Calculated properties

Cu (copper) (Fm3̄m, #225), Si_Cu–Cl_Cu defect pair, 108-site supercell, 3.09 Å apart, on lattice sites 2.53 Å apart, sharing no host neighbours | r²SCAN | nearest Cl–Cu separation 2.30 Å | off-center displacement of Cl 0.41 Å